Computed values

Formula; Symmetry; System; observed; Functional; Remark; Heat of formation [eV per atom]
Li₄Pt₂AgAl; R-3m, No. 166; -; -; PBEsol; -; -0.42
TaW2Mo3C6; P3m1; -; -; MACE-MPA-0 (machine-learned potential); -; -0.13
InAlPSb; P3m1, No. 156; -; -; PBE+D3; -; -0.16
Ge₂SiC₃; P3m1, No. 156; -; -; r2SCAN; -; 0.22
Hg₃PSb; Pmm2, No. 25; -; -; PBEsol; -; 0.25
PbB₂SnO₆; R-3, No. 148; -; -; PW91; -; -2.08
Pt₃Ga₂Sb₂; C2/m, No. 12; -; -; PBE; -; -0.49
Cd2Hg2ZnTe5; Imm2; -; -; PET-OMat-S (machine-learned potential); -; -0.33
InAsSTe2; -; sheet; -; PET-OMat-S (machine-learned potential); -; -0.07
Nb₂CO; R-3m, No. 166; -; -; MACE-MPA-0 (machine-learned potential); -; -1.23
InGaO₃; R32, No. 155; -; -; PBEsol; -; -1.76
Sc2SSe2; P-6m2; -; -; PBE; -; -1.53
Rb₂MnGe₂O₆; C222₁, No. 20; -; -; PBE+U; -; -2.15
Mg₄AlNbO₈; I-4, No. 82; -; -; SevenNet-l3i5 (machine-learned potential); -; -2.65
CaTaPd₄P₄; C2/m, No. 12; -; -; revTPSS; doubtful: it includes the strain energy of another functional's geometry; -0.51
Li₂NaBi; Fm-3m, No. 225; -; -; SCAN; -; -0.57
monoclinic CuF₂; -; -; formation enthalpy = -131.2 kcal/mol (298 K); PBE; not the ground state; -1.51
ordered Sn₀.₄Ge₀.₆Se; C2/m, No. 12; -; -; MACE-MPA-0 (machine-learned potential); -; -0.30
NaLiNi₂O₄; C2/m, No. 12; -; -; PBE; -; -1.20
AlTaSe₄; P-6m2, No. 187; -; -; MACE-MPA-0 (machine-learned potential); doubtful: it includes the strain energy of another functional's geometry; -0.56
Mg₂FeB₆; C2/m, No. 12; -; -; MACE-MPA-0 (machine-learned potential); -; -0.12
YSc₂N₃; I4/mmm, No. 139; -; -; PET-MAD-S 1.6 (machine-learned potential); -; -2.08
MoCr₂Si₆; C222, No. 21; -; -; SevenNet-l3i5 (machine-learned potential); -; -0.40
CeTi; R-3m, No. 166; -; -; PET-OMat-S (machine-learned potential); -; 0.26
Pb2O3; Cmcm; -; Pb2O3 (P21/c): formation enthalpy = -491.7 kJ/mol (298 K); rev-vdW-DF2; -; -1.13
InGaAlAs₃; P3m1, No. 156; -; -; PET-OMat-S (machine-learned potential); -; -0.32
Zn2Sc2AlGaO8; Pm; -; -; PBEsol; -; -2.63
Pd3Ru2NiSi3; Pm; -; -; SevenNet-l3i5 (machine-learned potential); -; -0.56
MgH4As2O8; P-1; -; -; PBE; -; -1.34
In₆MoO₁₂; R-3, No. 148; -; -; SCAN; -; -1.91
ScAlO₃; R3m, No. 160; -; -; PBE; -; -3.23
HfWTe4; P2/m; -; -; rev-vdW-DF2; -; -0.30